formula; theory; remark; result
Zn(C₂H₅)F on W(110); optB88-vdW//rev-vdW-DF2; "the same calculation in rev-vdW-DF2 missed its lab check on binding energies; an adsorbate has partly split"; "adsorption Gibbs free energy ΔG_ads(T, p) at T = 200 °C and p = 10 Pa, harmonic approximation -0.94 eV; adsorption Gibbs free energy ΔG_ads(T, p) at T = 300 °C and p = 10 Pa, harmonic approximation -0.71 eV; adsorption Gibbs free energy ΔG_ads(T, p) at T = 400 °C and p = 10 Pa, harmonic approximation -0.47 eV"
surface reaction AlI₃_ads → AlI₂_ads + I_ads on Al₃Sc(111), Al/Sc termination; harmonic transition-state theory on rev-vdW-DF2; this method missed its lab check on barriers; "log10 of the forward rate constant in s⁻¹ at 200 °C 10.4; log10 of the forward rate constant in s⁻¹ at 300 °C 10.7; log10 of the forward rate constant in s⁻¹ at 400 °C 11.0; 300 °C reverse rate constant per site at unit coverages, log10(k/s⁻¹) 10.1; log10 of the reactive sticking probability at 300 °C 0.0"